First-principles data

DFT (LDA) predicts that a 2D sheet of tungsten selenide (WSe₂) has an ionization potential (IP) of 5.4 eV. r2SCAN+SOC gives the (101) intermetallic Ti₄Ru₅Al surface [#123] (11.9 Å slab) (remark: doubtful: it includes the strain energy of another functional's geometry) a surface energy of 3.1 J/m2. hybrid DFT (HSE06) predicts that the (110) surface of HfPdNi [I4mm] (9.3 Å film) (remark: doubtful: it includes the strain energy of another functional's geometry) has a surface energy of 1.7 J/m2. DFT (r2SCAN) predicts that the (110) surface of GaAsO4 [C2221] (10.0 Å film) (remark: doubtful) has a shortest interatomic distance of 1.666 Å. DFT-PBEsol predicts that the (001) surface of Hf2CoNi6 [C2/m] (17.8 Å film) has a net magnetization of 0.1 μ_B/atom. DFT-PBEsol predicts that neutral N on the P site (N_P) (next to 4 Al) in Al₂In₂NP₃ [#156] (32-site supercell, all Δμ = 0 relative to the elemental phases) has an E_form of 0.0 eV. PET-OMAD-S (machine-learned potential) predicts that Cu₄Si₂Se₅S [#8] has an average volume per atom of 20 Å3/atom. DFT (r2SCAN) gives a Br-on-I substitution (Br_I) in Mo₃S₃I [#148] (1 out of 4) an electronic density of states near the Fermi level (within about 0.4 eV) of 0.571 states/eV per atom. PET-OMat-S+D3(BJ) (machine-learned potential) predicts that Pb substituting for In in LiInSi2O6 [C2/c] (1 in 4) has a substitutional energy of 2.5 eV. rev-vdW-DF2 predicts that a N-on-S substitution (N_S) (site 1 of 3) in Sc₂Sb₂S₃Se₃ [#160] (1 out of 12) (remark: doubtful) has a substitutional energy of 2.4 eV. hybrid DFT (HSE06) predicts that TiKPSe₅ [#12] has an average volume per atom of 30 Å3/atom. hybrid DFT (HSE06) gives cesium rubidium gold phosphide (CsRbAuP) [#40] a computed electronic band gap of 1.5 eV. DFT (LDA) gives the (100) CdBaAsF surface [#129] (8.8 Å slab) an EA of 2.9 eV. DFT-PBEsol gives a Si-on-N substitution (Si_N) in In₆NP₅ [#156] (1 out of 4) (remark: doubtful: the moment doesn't fit the electron count, so bands are partly filled on this k-mesh) a computed gap between the highest occupied and lowest unoccupied levels of 0.000 eV. DFT (LDA) predicts that the (110) TcRb₂Cl₂I₄ surface [#12] (6.1 Å slab) (remark: doubtful: it includes the strain energy of another functional's geometry) has a surface energy of 0.2 J/m2. rVV10 predicts that V-phase AlSc₂Si₂ has an electronic density of states near the Fermi level (within about 0.4 eV) of 0.393 states/eV per atom. DFT (r2SCAN) predicts that intermetallic Sc₅IrIn₄ [#123] has an average volume per atom of 21 Å3/atom. PBEsol+DMFT gives intermetallic Fe₄Pt₅Ni₄ [#87] a largest local d moment surviving at long times in the paramagnet of 2.596 Bohr magnetons and a largest unscreened (instantaneous) d-shell local moment of 2.817 Bohr magnetons. AM05 gives Pb₄GeTe₅ [#79] a computed electronic band gap of 0.9 eV. optB86b-vdW gives a Hf-on-Sn substitution (Hf_Sn) in titanium tin selenide (TiSnSe₄) [#2] (1 out of 4) (remark: doubtful: the cells may differ in a second way, such as a distortion that only some of them made, so their differences needn't come from the stated change) an electronic density of states near the Fermi level (within about 0.4 eV) of 0.324 states/eV per atom. r2SCAN+rVV10 gives the (101̄0) intermetallic Sr₂RuGa₃ surface [#194] (9.9 Å slab) a surface energy of 0.9 J/m2. HSE06+D3(BJ) predicts that a Sb-on-S substitution (Sb_S) in ordered ZrS₀.₄Se₁.₆ [#2] (1 out of 4) has a computed gap between the highest occupied and lowest unoccupied levels of 0.000 eV. r2SCAN+D3(BJ) gives a neutral Se vacancy (Vac_Se) (site 1 of 3) in vanadium selenide (V₂Se₃) [#12] (cell size N_atoms = 30) (remark: doubtful) a mean outward relaxation of the nearest neighbours around the defect of 0.059 Å and a maximum displacement of a host atom from its unrelaxed position of 0.167 Å. PET-MAD-S 1.6 (machine-learned potential) predicts that a W-on-Sc substitution (W_Sc) (site 2 of 2) in Sc₄ZnC₂Bi [#187] (1 out of 16) has a substitutional energy of 0.5 eV. DFT (r2SCAN) predicts that the (001) face of barium selenide (BaSe₃) [#63] (14.6 Å slab) has a surface energy of 0.2 J/m2. DFT (r2SCAN) gives the (112̄0) rosiaite-type MnSb₂O₆ surface (5.2 Å slab) (remark: doubtful: the cell's symmetry or starting geometry may have kept it from a lower structure) an ionization potential (IP) of 6.0 eV. DFT (r2SCAN) predicts that Sc6HfZrO12 [Pm] has an average distance between Zr and its 8 nearest neighbours of 2.306 Å and an average distance between Hf and its 8 nearest neighbours of 2.277 Å. DFT-PBEsol predicts that tantalum nitride (Ta₄N₅) [#87] has a computed electronic band gap of 0.0 eV. SevenNet-l3i5 (machine-learned potential) gives the (11-20) surface of Y3PS2 [P-3m1] (7.8 Å film) a surface energy of 1.1 J/m2. DFT (r2SCAN) predicts that a Cu-on-Si substitution (Cu_Si) (site 5 of 5) in SiC [#156] (1 out of 35) has a computed maximum gap around the Fermi energy of 1.202 eV and a computed gap between the highest occupied and lowest unoccupied levels of 0.477 eV. Experiment gives undoped SiC (phase not stated) a band gap of 3.26 eV. hybrid DFT (HSE06) predicts that SrPS₄ [#2] has a computed smallest valence-to-conduction band gap at the same k-point of 3.555 eV. DFT-PBEsol gives the (001) intermetallic TiTa₅W₆ surface [#71] (13.6 Å slab) a workfunction of 4.9 eV.